ordered W$_{0.5}$Mo$_{0.5}$S$_{2}$ (space group #187)
functional: r²SCAN+rVV10
number of electrons in occupied 5d states per W atom: 4.9
number of electrons in occupied 4d states per Mo atom: 5.1
barycentre of the filled part of the Mo 4d band referenced to the valence band edge E$_{v}$: -3.78 eV
number of electrons in occupied 3p states per S atom: 4.3
barycentre of the filled part of the S 3p band referenced to the valence band edge E$_{v}$: -4.09 eV